Computed values

According to HSE06+BSE, a (010)-oriented Sr$_2$PdO$_4$ surface (Pbam) (film 4.9 angstroms in thickness) has a binding energy E$_b$ of the lowest-energy direct exciton of 1.483 eV and a lowest bright exciton energy of 1.495 eV.